Within harmonic transition-state theory on r2SCAN+rVV10//rev-vdW-DF2, the reaction Ti(CH3)Cl3* + Si* → Ti(CH3)Cl2* + SiCl* on Si-terminated C54-TiSi2(111) (remark: the same calculation in rev-vdW-DF2 missed its lab check on barriers; a pose that displaces a surface atom is lower; the barrier may be too low, as DFT didn't follow the whole path) is found to have a log10 of the backward rate constant in s⁻¹ (300 °C, per site at unit coverages) of 10.1.
the reaction RhH(CO)4* → RhH(CO)3* + CO* on Rh(111) was studied in harmonic transition-state theory on rev-vdW-DF2 (remark: this method missed its lab check on barriers; the barrier may be far too high, as the path may not begin at the reactant's lowest pose; it probably has a faster way to split), where its log10 of the backward rate constant in s⁻¹ (300 °C, per site at unit coverages) equals 0.5 and its log10 of the reaction probability per collision from the gas (300 °C) equals 0.0.
Within harmonic transition-state theory on r2SCAN+rVV10//rev-vdW-DF2, the reaction TiF4* + AlH3* → AlH3F* + TiF3* on Al-terminated γ-TiAl(110) (remark: the same calculation in rev-vdW-DF2 missed its lab check on barriers; a bond is so stretched that an adsorbate may be little more than its pieces; the energy of spin polarization is rev-vdW-DF2's; the slab's lower magnetic state isn't used) is found to have a log10 of the backward rate constant in s⁻¹ (300 °C, per site at unit coverages) of 9.5.
Within harmonic transition-state theory on r2SCAN+rVV10//rev-vdW-DF2, SiH3F(ads) → SiH2F(ads) + H(ads) on the Ru(0001) surface (remark: the same calculation in rev-vdW-DF2 missed its lab check on barriers; it probably has a faster way to split; no saddle, as the path falls straight to the products; a reactant or product has no intact minimum; further bonds break past the saddle) is found to have a log10 of the backward rate constant in s⁻¹ (300 °C, per site at unit coverages) of 12.9.
the reaction AlCpI2* → AlCpI* + I* on Al/Co-terminated CoAl(110) was studied in harmonic transition-state theory on optB88-vdW//rev-vdW-DF2 (remark: the same calculation in rev-vdW-DF2 missed its lab check on barriers; close to its periodic image, so may depend on the cell's size; the barrier may be far too high, as the path may not begin at the reactant's lowest pose; no saddle was found on the path), where its log10 of the backward rate constant in s⁻¹ (300 °C, per site at unit coverages) equals 8.8 and its log10 of the reaction probability per collision from the gas (300 °C) equals 0.0.
Within harmonic transition-state theory on optB88-vdW//rev-vdW-DF2, the reaction of adsorbed SiI with adsorbed H to give adsorbed HI and adsorbed Si on the Si-terminated (112) surface of tetragonal MoSi2 (remark: the same calculation in rev-vdW-DF2 missed its lab check on barriers; only an estimate, as no saddle converged) is found to have a log10 of the backward rate constant in s⁻¹ (300 °C, per site at unit coverages) of 11.7.
AlH2I(ads) → AlHI(ads) + H(ads) on the Mo(110) surface was studied in harmonic transition-state theory on RPBE//rev-vdW-DF2 (remark: an adsorbate has partly split), where its log10 of the backward rate constant in s⁻¹ (300 °C, per site at unit coverages) equals 13.1.
Within harmonic transition-state theory on r2SCAN+rVV10//rev-vdW-DF2, the TiCl4 + AlI2 → AlClI2 + TiCl3 reaction with all species adsorbed on Al-terminated Al3Ti(110) (remark: the same calculation in rev-vdW-DF2 missed its lab check on barriers; may include the slab's own magnetism; the saddle has no imaginary mode on a rigid slab; the program warned about an electronic state) is found to have a log10 of the backward rate constant in s⁻¹ (300 °C, per site at unit coverages) of 10.5.